TiP2S8 (P-4n2) | r2SCAN+rVV10 | elastic constant C11 49.7 GPa | elastic constant C12 18.0 GPa | elastic constant C13 8.7 GPa | elastic constant C33 17.8 GPa | elastic constant C44 3.3 GPa | elastic constant C66 13.4 GPa